Computed values

Task: estimate the WC result for Cu2HgSiTe4 (space group Aem2, No. 39) (remark: doubtful: it includes the strain energy of another functional's geometry).
Answer: energy relative to the I-42m order 21.92 meV/atom